Ca2Rh3GaSi4 (space group P-4m2) was studied in DFT-r2SCAN, where its Im ε$_{inter}$ at ħω = 3 eV equals 10 and its Im ε$_{inter}$ at ħω = 5 eV equals 6.6.

Within DFT-r2SCAN, Ba2Al2Sn5 (space group P4/mmm) is found to have an Im ε$_{inter}$ at ħω = 3 eV of 11 and an Im ε$_{inter}$ at ħω = 5 eV of 4.2.

Within DFT-r2SCAN, Rh2Ga (space group Pnma) is found to have an Im ε$_{inter}$ at ħω = 0.5 eV of 84, an Im ε$_{inter}$ at ħω = 0.75 eV of 66, an Im ε$_{inter}$ at ħω = 1 eV of 52, an Im ε$_{inter}$ at ħω = 1.25 eV of 44, an Im ε$_{inter}$ at ħω = 1.5 eV of 44 and an Im ε$_{inter}$ at ħω = 2 eV of 32.

ZnIn$_{5}$ (space group #12) was studied in DFT-r2SCAN, where its Im ε$_{inter}$ at ħω = 0.5 eV equals 109, its Im ε$_{inter}$ at ħω = 0.75 eV equals 57, its Im ε$_{inter}$ at ħω = 1 eV equals 45, its Im ε$_{inter}$ at ħω = 1.25 eV equals 31, its Im ε$_{inter}$ at ħω = 1.5 eV equals 23 and its Im ε$_{inter}$ at ħω = 2 eV equals 14.